Computed values

formula & space group & experiment & functional & remark & result \\
\hline
Al13P2 & R-3m & - & DFT (r2SCAN) & - & density 1.877 g/cm³; mean distance to the nearest neighbour 2.429 Å; lattice constant a 8.246 Å; lattice constant c 18.60 Å; mean distance from the Al site to its first shell of neighbours 2.634 Å \\
Sc$_{3}$VN$_{4}$ & P2/c & - & DFT (r2SCAN) & - & density 4.667 g/cm³; mean distance to the nearest neighbour 2.160 Å; lattice constant a 5.422 Å; lattice constant b 6.223 Å; lattice constant c 5.432 Å; β of the conventional cell 110.1 ° \\
InB$_{4}$N$_{2}$As$_{3}$ & R3m & - & DFT (r2SCAN) & - & density 5.425 g/cm³; mean distance to the nearest neighbour 1.873 Å; lattice constant a 3.002 Å; lattice constant c 48.34 Å; mean distance from the B site to its first shell of neighbours 1.898 Å \\
ordered TiSnS$_{3.5}$Se$_{0.5}$ & P3m1 & - & r2SCAN+D3(BJ) & - & density 4.089 g/cm³; mean distance to the nearest neighbour 2.508 Å; lattice constant a 3.567 Å; lattice constant c 23.46 Å; mean distance from the Ti site to its 6 nearest neighbours 2.455 Å \\
LuScS2 & P-3m1 & - & DFT-PBEsol & - & density 6.543 g/cm³; mean distance to the nearest neighbour 2.587 Å; lattice constant a 3.639 Å; lattice constant c 25.15 Å; mean distance from the S site to its 6 nearest neighbours 2.626 Å \\
LiTlO & C2/m & - & HSE06+D3 & - & density 7.754 g/cm³; mean distance to the nearest neighbour 2.105 Å; lattice constant a 11.51 Å; lattice constant b 3.245 Å; lattice constant c 5.590 Å; β of the conventional cell 111.1 ° \\
Zn$_{2}$Al$_{2}$Te$_{5}$ & P-3m1 & - & r2SCAN+D3(BJ) & - & density 5.367 g/cm³; mean distance to the nearest neighbour 2.659 Å; lattice constant a 4.131 Å; lattice constant c 17.23 Å; mean distance from the Zn site to its 6 nearest neighbours 2.843 Å \\
iron(II) sulfide (FeS) & P-6m2 & FeS (troilite, P-62c): density 4.7 g/cm³ & DFT-PBEsol & not the ground state & density 5.739 g/cm³; mean distance to the nearest neighbour 2.344 Å; lattice constant a 3.153 Å; lattice constant c 2.953 Å; mean distance from the Fe site to its 6 nearest neighbours 2.344 Å \\